Simulation summary

intermetallic La2ZnAl (space group Pmm2, #25) by DFT (r2SCAN) -> plasma frequency ωp 2.71 eV, rms Fermi velocity ⟨v_F²⟩^(1/2) 3.05 ×10⁵ m/s, ρ0λ product 22.4 ×10⁻¹⁶ Ω m², ωp,min 2.07 eV, largest principal plasma frequency 3.56 eV, ρλ along the most favorable axis 14.6 ×10⁻¹⁶ Ω m²